- *CH₃CO → *CH₂CO + *H on the Al/Ru-terminated RuAl(110) facet: harmonic transition-state theory on optB88-vdW//rev-vdW-DF2 (remark: the same calculation in rev-vdW-DF2 missed its lab check on barriers) log10 of the forward rate constant in s⁻¹ (200 °C) 7.7, log10 of the forward rate constant in s⁻¹ (300 °C) 8.6, log10 of the forward rate constant in s⁻¹ (400 °C) 9.2, log10 of the backward rate constant in s⁻¹ (300 °C, per site at unit coverages) 8.6
- wurtzite aluminum nitride [P6₃mc], Zn_Al–Ca_Al, charge +1, spin 3/2, about Cs symmetry, nucleus: Zn with 4 N at 1.97 to 2.07 Å, part of the defect, 3.96 Å from the atom with the most spin: r2SCAN on HSE06 geometries (remark: a state with opposed spins is lower; the ground state is unsure; the isotropic part lacks core polarization) isotropic ⁶⁷Zn hyperfine coupling a -12.8 MHz, axial ⁶⁷Zn hyperfine coupling b (A∥ = a + 2b) 2.40 MHz
- Hf(cyclo[CCHCHCHCH])(NH) adsorbed on Hf/N-terminated HfN(100): rev-vdW-DF2 shortest bond from adsorbate Hf to surface N 2.13 Å, shortest bond from adsorbate Hf to surface Hf 3.06 Å, shortest bond from adsorbate C to surface Hf 2.27 Å, shortest bond from adsorbate N to surface Hf 2.11 Å, longest Hf-C bond length within the adsorbate 2.58 Å, longest C-C bond length within the adsorbate 1.45 Å
- reaction TiCl4* → TiCl3* + Cl* on Al-terminated γ-TiAl(110) precovered with 6.6 C2H5 per nm², 1.37 nm² cell: r2SCAN+rVV10//rev-vdW-DF2 (remark: the same calculation in rev-vdW-DF2 missed its lab check on clean surfaces' barriers; the surface itself rearranges; the energy of spin polarization is rev-vdW-DF2's; the program warned about an electronic state; an adsorbed state may be short-lived; the saddle has no imaginary mode on a rigid slab; the layer rearranges into a higher form than its reference, and a lower one may exist; may include a further rebuilding of the surface; the slab's lower magnetic state isn't used) activation barrier from the adsorbed reactant 1.80 eV
- vacancy-compensated Ga-doped Pca2₁ Hf₀.₂₅Zr₀.₇₅O₂, Ga on 12.5% of cation sites and vacancies on 3.12% of O sites, stress-free, one quasi-random Zr21Hf7Ga4O62 cell: hybrid DFT (HSE06) (remark: not checked against measurements; the polar phase is strongly distorted) computed band gap (counting any defect levels) 5.47 eV
- elementary step CH₃CH₂OH* ⟶ CH₂CH₂OH* + H* on a Ru(0001) surface precovered with 2,4-dimethylpentadienyl (C7H11) at 1.3 nm⁻², 1.59 nm² cell, dmpd: 2,4-dimethylpentadienyl: harmonic transition-state theory on RPBE//rev-vdW-DF2 (remark: any barrier to entering the layer is left out) log10 of the reaction probability per collision from the gas (300 °C, if the layer doesn't block it) -13.4
- RuSi [Pm-3m], Pd on Si's site, rich limits set by the pure elements or spontaneous vacancies, ignoring other compounds: DFT (r2SCAN) (remark: not checked against measurements; may not be converged with the cell's size) solution energy (Ru-rich, Pd from bulk Pd) 1.43 eV, solution energy (Si-rich, Pd from bulk Pd) 1.70 eV
- In-Zn-O in the amorphous phase (In:Zn at. ratio 1:5), O atom (bonded to 1 In and 3 Zn at 1.95 to 2.29 Å), defect-free, quenched sample 6: r2SCAN with semicore states (remark: such values missed their lab check; a learned potential made the glass) quadrupole coupling C_Q of ¹⁷O -2.90 MHz
- gas-phase dissociative ionization e⁻ + Te(NH2)(NEt2) → Te(NEt2) + NH2⁺ + 2 e⁻: B2GP-PLYP-D3(BJ)//ωB97X-D3(BJ) (remark: not checked against measurements) thermochemical threshold energy at 0 K 13.19 eV
- the product complex of the gas-phase ligand exchange WO(C2H5)F3 + Zn(C2H5)2 → WO(C2H5)2F2 + Zn(C2H5)F, singlet: ωB97X-D3(BJ) W-F distance (bond that the reaction breaks) 2.14 Å, W-F Mayer bond order (bond that the reaction breaks) 0.37, Zn-C distance (bond that the reaction breaks) 3.11 Å, Zn-C Mayer bond order (bond that the reaction breaks) 0.00, W-C distance (bond that the reaction forms) 2.14 Å, W-C Mayer bond order (bond that the reaction forms) 1.05
- diamond cubic silicon, S_Si–N_Si, charge 0, spin 1/2, about C3v symmetry, nucleus: Si with 4 Si at 2.35 to 2.38 Å, 3.8 Å from the atom with the most spin, mean of 6 alike: DD-PBE0 on HSE06 geometries (remark: the cell is far too small for this state; sensitive to the k-mesh; the isotropic part lacks core polarization) isotropic ²⁹Si hyperfine coupling a -14.2 MHz, axial ²⁹Si hyperfine coupling b (A∥ = a + 2b) -0.62 MHz
- complex of one nitrogen vacancy and 2 hydrogen atoms near the interface of Al₂O₃ on GaN(0001), 6.2 Å into the GaN from interface 2, the N face, (000-1), of GaN against Al2O3: hybrid DFT (HSE06) (remark: one site in one model) net spin moment (charge state +1) 0.00 μB
- monoclinic zirconium dioxide, Hf_Zr–F_O, charge 0, spin 1/2, on the O site with 3 Zr at a mean 2.09 Å, about C1 symmetry, nucleus: Zr with 7 O at 2.09 to 2.28 Å, 3.37 Å from the atom with the most spin: DD-PBE0 on HSE06 geometries (remark: hardly checked against measurements for such a metal; much of the isotropic part may be the PAW potential's error; the isotropic part is numerically unsure by about 3 MHz; the orbital term is left out, and may be large; the isotropic part lacks core polarization) isotropic ⁹¹Zr hyperfine coupling a 23.7 MHz
- clean GaAs(110), strained by −1.5% in its plane, reaction AsH3(g) → AsH2* + H* (dissociative adsorption; AsH2 goes to the Ga atom and H to the As atom) at two bonded surface atoms (bare Ga and bare As), 1.31 nm² cell: r2SCAN+rVV10 Bader charge of the reacting Ga atom at the transition state 0.74 e, Bader charge of the reacting H atom at the transition state -0.15 e
- monoclinic hafnia [P2₁/c], Cuᵢ–Sn_Hf, charge 0, spin 1/2, about C1 symmetry, nucleus: O with 1 Cu at 2.03 Å and 3 Hf at 2.12 to 2.18 Å, 2.58 Å from the atom with the most spin: hybrid DFT (HSE06) (remark: this charge is never the stable one) principal ¹⁷O hyperfine value (smallest in size) -90.9 MHz, principal ¹⁷O hyperfine value (middle in size) -91.3 MHz, principal ¹⁷O hyperfine value (largest in size) -130 MHz, core-polarization part of the isotropic ¹⁷O hyperfine coupling 9.43 MHz
- near-interface Si vacancy in Si₃N₄/Si(111), 4.6 Å into the Si from interface 1, at a site bonded to 4 Si, Fermi level at the VBM of Si, against Si: HISS (remark: one site in one model; a nearby site is lower; a lower state of another sort isn't counted; not checked against measurements) formation energy (charge +2) 4.24 eV, formation energy (charge +1) 4.01 eV, formation energy (charge 0) 4.32 eV, formation energy (charge -1) 5.28 eV